DFT results

## Ba/Hf co-doped SrTiO3 perovskite (6 Ba replacing Sr and 6 Hf replacing Ti per 8 f.u.), one quasi-random cell, stress-free, space group Cm, pseudocubic axes a ≤ b ≤ c
LDA results
remark: the same calculation in PBEsol on the r2SCAN+rVV10 structure missed its lab check
ε_∞,aa: 5.02
ion-clamped dielectric constant along b: 5.02
ε_∞ along c: 4.87

## rutile-phase TiO2 containing 1 Ga in place of Ti and 1 Cl in place of O per 16 formula units, lowest arrangement found, stress-free, space group Cm, the ideal rutile cell's axes a ≤ b
PBEsol on r²SCAN+rVV10 geometries results
remark: this method missed its lab check; the rutile cell can't hold a distortion that may lower it
ε_∞,aa: 6.70
ion-clamped dielectric constant along b: 6.70
ε_∞ along c: 8.15

## perovskite BaZrO3 with 1 Ce for Zr in 8 formula units, stress-free, space group R-3, pseudocubic axes a ≤ b ≤ c
PBEsol on r²SCAN+rVV10 geometries results
remark: this method missed its lab check
ε_∞,aa: 5.02
ion-clamped dielectric constant along b: 5.02
ε_∞ along c: 5.02

## perovskite SrZrO3 with 1 Y for Zr and 1 interstitial H in 8 formula units, lowest arrangement found, stress-free, space group P1, pseudocubic axes a ≤ b ≤ c
GGA-PBEsol results
remark: the same calculation in PBEsol on the r2SCAN+rVV10 structure missed its lab check
ε_∞,aa: 4.56
ion-clamped dielectric constant along b: 4.47
ε_∞ along c: 4.58

## perovskite LaLuO3, (110) film at 0% biaxial strain, space group P-1, pseudocubic axes a ≤ b
GGA-PBEsol results
remark: the same calculation in PBEsol on the r2SCAN+rVV10 structure missed its lab check
ε_∞,aa: 4.72
ion-clamped dielectric constant along b: 4.50
ε_∞ along c: 4.72

## Nd/Al co-doped BaTiO3 perovskite (4 Nd replacing Ba and 4 Al replacing Ti per 8 f.u.), one quasi-random cell, stress-free, space group Cc, pseudocubic axes a ≤ b ≤ c
PBEsol on r²SCAN+rVV10 geometries results
remark: this method missed its lab check
ε_∞,aa: 5.53
ion-clamped dielectric constant along b: 5.53
ε_∞ along c: 5.47

## layered Ruddlesden-Popper perovskite Sr4Hf3O10, (001) film at 0% biaxial strain, space group P21/c, the ideal Ruddlesden-Popper cell's axes a ≤ b
GGA-PBEsol results
remark: the same calculation in PBEsol on the r2SCAN+rVV10 structure missed its lab check; the Ruddlesden-Popper cell can't hold tilts that may lower it
ε_∞,aa: 4.28
ion-clamped dielectric constant along b: 4.28
ε_∞ along c: 4.25

## Na/Ta co-doped BaTiO3 perovskite (4 Na replacing Ba and 4 Ta replacing Ti per 8 f.u.), one quasi-random cell, stress-free, space group Cc, pseudocubic axes a ≤ b ≤ c
LDA results
remark: the same calculation in PBEsol on the r2SCAN+rVV10 structure missed its lab check
ε_∞,aa: 5.66
ion-clamped dielectric constant along b: 5.54
ε_∞ along c: 5.54

## Sn-substituted perovskite SrZrO3 (4 Sn on Zr sites per 8 formula units), one quasi-random cell, stress-free, space group P-1, pseudocubic axes a ≤ b ≤ c
PBEsol on r²SCAN+rVV10 geometries results
remark: this method missed its lab check
ε_∞,aa: 4.45
ion-clamped dielectric constant along b: 4.47
ε_∞ along c: 4.48

## anatase TiO2 co-doped with 1 Er and 1 Ta on Ti sites per 16 formula units, lowest arrangement found, stress-free, space group P1, the ideal anatase cell's axes a ≤ b
PBEsol on r²SCAN+rVV10 geometries results
remark: this method missed its lab check
ε_∞,aa: 6.46
ion-clamped dielectric constant along b: 6.47
ε_∞ along c: 5.91

## perovskite GdScO3, (111) film at 0% biaxial strain, space group P21/c, pseudocubic axes a ≤ b ≤ c
GGA-PBEsol results
remark: the same calculation in PBEsol on the r2SCAN+rVV10 structure missed its lab check; functionals give different space groups
ε_∞,aa: 4.66
ion-clamped dielectric constant along b: 4.95
ε_∞ along c: 4.95

## perovskite BaTiO3 with 1 Sc and 1 Nb both substituting for Ti per 8 formula units, lowest arrangement found, stress-free, space group Cm, pseudocubic axes a ≤ b ≤ c
PBEsol on r²SCAN+rVV10 geometries results
remark: this method missed its lab check
ε_∞,aa: 5.79
ion-clamped dielectric constant along b: 5.79
ε_∞ along c: 5.54

## C-substituted perovskite BaZrO3 (1 C on Zr sites per 8 formula units), stress-free, space group R3m, pseudocubic axes a ≤ b ≤ c
PBEsol on r²SCAN+rVV10 geometries results
remark: this method missed its lab check; its symmetry isn't settled
ε_∞,aa: 4.63
ion-clamped dielectric constant along b: 4.63
ε_∞ along c: 4.63

## anatase TiO2 co-doped with 1 Ga and 1 V on Ti sites per 16 formula units, lowest arrangement found, stress-free, space group P1, the ideal anatase cell's axes a ≤ b
PBEsol on r²SCAN+rVV10 geometries results
remark: this method missed its lab check
ε_∞,aa: 6.82
ion-clamped dielectric constant along b: 6.66
ε_∞ along c: 6.31

## a (110) superlattice of perovskite SrTiO3 and CaTiO3, 1 and 3 cation planes in turn, stress-free, space group Pcc2, pseudocubic axes a ≤ b
PBEsol on r²SCAN+rVV10 geometries results
remark: this method missed its lab check
ε_∞,aa: 6.09
ion-clamped dielectric constant along b: 6.09
ε_∞ along c: 5.70

## Ruddlesden-Popper Sr5Sn4O13, stress-free, space group Cmc21, the ideal Ruddlesden-Popper cell's axes a ≤ b
GGA-PBEsol results
remark: the same calculation in PBEsol on the r2SCAN+rVV10 structure missed its lab check
ε_∞,aa: 4.33
ion-clamped dielectric constant along b: 4.33
ε_∞ along c: 4.29

## perovskite BaZrO3 with 1 Al for Zr and 1 Ta for Zr in 8 formula units, lowest arrangement found, stress-free, space group P4/m, pseudocubic axes a ≤ b ≤ c
LDA results
remark: the same calculation in PBEsol on the r2SCAN+rVV10 structure missed its lab check; its symmetry isn't settled
ε_∞,aa: 4.92
ion-clamped dielectric constant along b: 4.92
ε_∞ along c: 4.93

## rutile-structured TiO2 with Ti-site co-substitution of 1 Ga and 1 Sb per 16-f.u. supercell, lowest arrangement found, stress-free, space group Fmm2, the ideal rutile cell's axes a ≤ b
LDA results
remark: the same calculation in PBEsol on the r2SCAN+rVV10 structure missed its lab check
ε_∞,aa: 6.87
ion-clamped dielectric constant along b: 6.87
ε_∞ along c: 8.17

## perovskite BaTiO3 with 3 La for Ba and 3 Al for Ti in 8 formula units, one quasi-random cell, stress-free, space group Cm, pseudocubic axes a ≤ b ≤ c
LDA results
remark: the same calculation in PBEsol on the r2SCAN+rVV10 structure missed its lab check
ε_∞,aa: 5.70
ion-clamped dielectric constant along b: 5.78
ε_∞ along c: 5.78

## perovskite BaTiO3 with 1 Bi for Ba and 1 Li for Ba in 8 formula units, lowest arrangement found, stress-free, space group P4mm, pseudocubic axes a ≤ b ≤ c
LDA results
remark: the same calculation in PBEsol on the r2SCAN+rVV10 structure missed its lab check
ε_∞,aa: 6.32
ion-clamped dielectric constant along b: 6.32
ε_∞ along c: 5.70

## KNbO3 with the perovskite structure, (111) film at -2% biaxial strain, space group R3m, pseudocubic axes a ≤ b ≤ c
LDA results
remark: the same calculation in PBEsol on the r2SCAN+rVV10 structure missed its lab check
ε_∞,aa: 5.94
ion-clamped dielectric constant along b: 5.94
ε_∞ along c: 5.94